Calculated properties

compound & case & method & remark & principal ²⁰⁷Pb hyperfine value (smallest in size) [MHz] & principal ²⁰⁷Pb hyperfine value (middle in size) [MHz] & principal ²⁰⁷Pb hyperfine value (largest in size) [MHz] \\
\hline
monoclinic zirconia & Pb_Zr, charge +1, spin 1/2, about C1 symmetry, nucleus: Pb with 7 O at 2.09 to 2.49 Å, part of the defect, 2.49 Å from the atom with the most spin & HSE06 & the isotropic part lacks core polarization & -453 & -458 & -459 \\